First-principles data

When a nanosheet of BiSbSe2Te [P2/m, no. 10] (1 ML) is calculated with DFT (LDA), the ionisation energy is 5.7 eV.

When the (010) surface of scotlandite (PbSO3) (10.6 Å thick film) is calculated with PET-OMat-S (machine-learned potential), the γ_surf is 0.3 J/m^2.

We ran PBE+D3(BJ) on neutral antisite Te on the S sublattice in ordered GaTe0.5S0.5 [P-6m2, no. 187] (+1.5% biaxial epitaxial strain on (0001) (ordered-phase indexing), 32-atom simulation cell) and found that its mean outward displacement of first-shell atoms from the defect site is 0.114 Å and its largest displacement of a host atom is 0.116 Å.

We ran SevenNet-0 (machine-learned potential) on the neutral Mg vacancy (site 1 of 2) in Mg2GeSiO6 [R3, no. 146] (40-atom host supercell, chemical potentials taken from the elemental phases) and found that its E_form is 7.3 eV.

When the (010) surface of GeZrO4 [P21/m] (7.4 Å film) is calculated with WC, the ionisation energy is 7.0 eV.

We ran DFT-PBE on the neutral Ga vacancy in In2AlGaO6 [R3, no. 146] (40-atom host supercell, chemical potentials taken from the elemental phases) and found that its E_form is 8.4 eV.

When Ca4SeO3 [Pm-3m, no. 221] is calculated with MACE-MPA-0 (machine-learned potential), the Debye temperature from elastic constants is 512.7 K.

We ran revPBE on HgZn3Te3Se [Cm] (remark: doubtful: it includes the strain energy of another functional's geometry) and found that its energy of mixing ΔE_mix (reference states: HgZn3Se4 and HgZn3Te4, both in space group Cm) is 13.01 meV per atom.

When the (010) Al4PAsSb2 surface [Cm, no. 8] (4.1 Å thick film) is calculated with hybrid DFT (HSE06), the calculated lowest direct bandgap is 2.605 eV.

We ran DFT-PBEsol on the (10-10) AuCuSn2 surface [P-3m1, no. 164] (14.9 Å thick film) and found that its work function φ is 4.2 eV.

We ran PET-OMat-S (machine-learned potential) on the (10-10) alpha-Li3N surface (9.4 Å thick film) and found that its γ_surf is 0.5 J/m^2.

We ran hybrid DFT (HSE06) on Ge [R-3m, no. 166] (ε_biaxial = +1.6%, strain plane (111)) and found that its calculated energy separation between the highest filled and lowest empty states is 0.196 eV.